1. atomic H adsorbed on Ru(0001) precovered with 1.3 cod per nm², 1.59 nm² cell, cod: 1,5-cyclooctadiene: r2SCAN+rVV10//rev-vdW-DF2 (remark: the same calculation in rev-vdW-DF2 missed its lab check on clean surfaces) formation energy with H2(g) as the reference state -0.72 eV